amorphous InGaZnO4 (cooled at 270 K/ps), Zn atom (bonded to 4 O and 1 H; to 4 O without the defect; 1.97 Å from the defect) at interstitial H (charge -1; as H on metal; nearest metals Ga at 1.8 Å, Zn at 1.8 Å, Zn at 2.0 Å, Ga at 2.7 Å and In at 3.5 Å)
functional: r2SCAN
remark: not checked against measurements; a learned potential made the glass; usually not the lowest form at this charge; without the cell's charged background, about 0.2 eV higher per unit of positive charge; with the core hole its sign may differ
ΔEB(Zn 1s, initial state) with respect to the pristine-film Zn average: -0.26 eV
initial-state Zn 1s core-level binding energy shift relative to the same atom in the defect-free structure: 0.01 eV